* MgTe2 (Pnnm), (010)-oriented surface, 7.0 Å thick: DFT-LDA EA 4.30 eV